{"compound": "In4NP2As", "space_group": "P3m1", "system": "on the lattice of In4NP2Sb", "method": "DFT-r2SCAN", "lowest optical-branch frequency at the BZ center (negative for an imaginary mode) [cm⁻¹]": 41.94}